Simulation summary

RPBE gives a (0001) slab of CoTa$_3$S$_6$ (P6$_3$22) a non-dissociative H$_2$O adsorption energy with the RPBE functional of -0.64 eV.